Simulation summary

Task: estimate the rev-vdW-DF2 result for WF$_6$/CoSi$_2$(111), clean surface, Si-Co-Si trilayer termination (coverage 0.91 per nm², intact) (remark: not checked against measurements; at best metastable, as a reacted form is lower in r2SCAN+rVV10).
Answer: E$_{ad}$ (negative values indicate attraction to the surface) -0.26 eV

Q: What does RPBE//rev-vdW-DF2 give for cyclo[CH(CH2CH3)CH2CH2CH2CH2] adsorbed on Mo(110) (remark: the same calculation in rev-vdW-DF2 missed its lab check)?
A: The adsorption energy, with more negative values meaning stronger binding is 0.42 eV and the formation energy w.r.t. CH$_4$(g) + H$_2$(g) is 6.09 eV.

Q: What does ωB97M-V//r²SCAN+rVV10 give for MgCp2 adsorbed on hydroxylated α-Al2O3(0001), with 15.3 bridging OH per nm² (coverage 0.73 per nm², intact) (remark: not checked against measurements; partly dissociated, with a bond stretched by over 18%)?
A: The E$_{ad}$ (negative values indicate attraction to the surface) is -0.83 eV.

Q: What does rev-vdW-DF2//r²SCAN+rVV10 give for NF$_3$ on a Si(100)-(2×1) slab whose dimers each hold one OH and one H, with all OH on the same side of the row (coverage 0.85 per nm², intact) (remark: not checked against measurements; at best metastable, as a reacted form is lower in r2SCAN+rVV10)?
A: The E$_{ad}$ (negative values indicate attraction to the surface) is -0.15 eV.

Q: What does r²SCAN+rVV10 give for CF3COOH adsorbed on bare TiN(100) (coverage 0.86 per nm², intact) (remark: this method missed its lab check; at best metastable, as a reacted form is lower in r2SCAN+rVV10)?
A: The E$_{ad}$ (negative values indicate attraction to the surface) is -1.86 eV.

Task: estimate the RPA+rSE@PBEsol//r²SCAN+rVV10 result for AlCl3 on the unhydroxylated, clean rutile TiO2(110) slab (coverage 0.87 per nm², intact) (remark: not checked against measurements; depends on the slab's thickness; counts from the monomer, though the vapour can be largely dimers).
Answer: E$_{ad}$ (negative values indicate attraction to the surface) -3.08 eV

Q: What does r²SCAN+rVV10 give for AlMe2Cl adsorbed on bare tetragonal W2N(001), of the β-Mo2N type (coverage 0.68 per nm², intact) (remark: this method missed its lab check; counts from the monomer, though the vapour can be largely dimers; the surface is metastable, as it has a lower form)?
A: The E$_{ad}$ (negative values indicate attraction to the surface) is -3.21 eV.

Task: estimate the rev-vdW-DF2 result for HCOOH adsorbed on Ni(111) (remark: this method missed its lab check).
Answer: adsorption energy, with more negative values meaning stronger binding -0.67 eV and E$_{form}$ (ref. H$_2$O(g), CH$_4$(g), H$_2$(g)) 1.30 eV

Task: estimate the rev-vdW-DF2//r²SCAN+rVV10 result for MeCpH adsorbed on α-cristobalite SiO2(101) with 4.9 single silanols per nm² (coverage 0.61 per nm², intact) (remark: the same calculation in r2SCAN+rVV10 missed its lab check).
Answer: E$_{ad}$ (negative values indicate attraction to the surface) -0.59 eV

Q: What does rev-vdW-DF2//r²SCAN+rVV10 give for fluorine adatom on a free-standing WS$_2$ monolayer (coverage 0.72 per nm²) (remark: not checked against measurements)?
A: The E$_{ad}$ (negative values indicate attraction to the surface) is -1.66 eV and the adsorption energy relative to ½ F$_2$ is -0.48 eV.

Task: estimate the HSE06-D3//r²SCAN+rVV10 result for C$_2$H$_2$ on H-terminated Si$_{0.5}$Ge$_{0.5}$(100)-(2×1), with one H per dimer atom (coverage 0.82 per nm², intact) (remark: not checked against measurements; one random arrangement of the alloy; at best metastable, as a reacted form is lower in r2SCAN+rVV10).
Answer: E$_{ad}$ (negative values indicate attraction to the surface) -0.21 eV

Q: What does rev-vdW-DF2 give for Al(CH$_3$CH(CH$_2$)CH$_3$)F$_2$/CoAl(110) (Al/Co-terminated) (remark: this method missed its lab check)?
A: The adsorption energy, with more negative values meaning stronger binding is -1.90 eV and the formation energy relative to Al(s), CH$_4$(g), HF(g) and H$_2$(g) is -2.03 eV.